DFT results

Calculations on MgV2O2F6 in P1 with r2SCAN+U yield a B/G ratio of 1.42, a longitudinal speed of sound of 4.89 km s⁻¹, a speed of sound (transverse waves) of 2.95 km s⁻¹, a mean acoustic wave velocity of 3.26 km s⁻¹, a ΘD of 406 K and a minimum lattice thermal conductivity of 1.1 W/(m·K).

With r²SCAN, we obtain for β-Li3TaO4 in C2/c a 11 component of the elastic stiffness tensor in Voigt notation of 145 GPa, a 12 component of the elastic stiffness tensor in Voigt notation of 72.9 GPa, a 13 component of the elastic stiffness tensor in Voigt notation of 79.9 GPa, a 22 component of the elastic stiffness tensor in Voigt notation of 146 GPa, a 23 component of the elastic stiffness tensor in Voigt notation of 78.0 GPa and a 33 component of the elastic stiffness tensor in Voigt notation of 169 GPa.